First-principles data

Hf3Zr2N5 (space group Cm), neutral Zr vacancy (site 1 of 2), 30-atom cell / HSE06 hybrid DFT / density of states N(E) averaged over approximately EF ± 0.4 eV 0.244 states/eV per atom